Compound; Space group; Case; Method; Result; expt.
GaY₂N₃; Amm2; -; GGA-PBEsol; computed smallest direct gap 0.281 eV; -
TiZr₂S₅Se; Cm; -0.75% (001) biaxial strain; LDA (VWN); computed smallest direct gap 0.438 eV; -
NaHSe; C2/m; -; rev-vdW-DF2; "density 2.381 g/cm³; mean distance to the nearest neighbour 1.950 Å; lattice constant a 8.867 Å; lattice constant b 4.832 Å; β of the conventional cell 112.4 °; shortest distance from Na to another atom 2.873 Å"; -
BaPbAl4Se4Te4; C222; -; PET-MAD-S 1.6 (machine-learned potential); volume 32 Å³/atom; -
Nb₂NiAl₃; R3̄m; -; MACE-MPA-0 (machine-learned potential); lowest optical phonon at the zone centre (negative if imaginary) 103.8 cm⁻¹; -
BaAl₂Zr₂O₈; P3̄; -; r²SCAN; "density 3.610 g/cm³; mean distance to the nearest neighbour 1.856 Å; lattice constant a 5.693 Å; lattice constant c 8.222 Å; mean distance from the Zr site to its 4 nearest neighbours 1.968 Å"; -
VMnAl₂; P4/mmm; +3% (001) biaxial strain; GGA-PBEsol; net magnetic moment 0.5 μB/atom; -
MnFeNi4Ga2; P4/mmm; -; PBEsol+SOC; net magnetic moment 0.9 μB/atom; -
foordite (SnNb₂O₆); -; uniaxial strain ∥ [100]: -3.6%; GGA-PBEsol; computed band gap 1.6 eV; unstrained SnNb2O6 (C2/c): optical gap 2.3 eV (powder, diffuse reflectance)
Ta₄RuCo₇; P2/m; -; GGA-PBEsol; "shortest distance from Co to its first shell of neighbours 2.338 Å; longest distance from Co to its first shell of neighbours 2.857 Å"; -
FePt3Ni12; P4/mmm; at 8 GPa; r²SCAN; change in volume -3.255 %; -
ScMn₂; Fd3̄m; using the ScOs₂ cell parameters; GGA-PBEsol; bulk modulus 54 GPa; -
Ba₂ZnWO₆; Fm3̄m; -; DD-RSH-CAM; computed band gap 5.4 eV; -
COS; R3m; at 1 GPa; LDA; volume 17 Å³/atom; -
Fe₃B; Pnma; (010)-plane biaxial strain: +2%, cell clamped out of plane; PET-OMat-S (machine-learned potential); "energy relative to the unstrained cell 9.068 meV/atom; mean in-plane stress, positive in tension 7.116 GPa"; -
Ta₂Nb₃Hg; Cmmm; -; r²SCAN; volume 18 Å³/atom; -